Calculated properties

Calculations on diamond cubic Si (space group Fd-3m) with MACE-MPA-0 (machine-learned potential) yield an energy relative to the lonsdaleite structure of 2.88 meV/atom.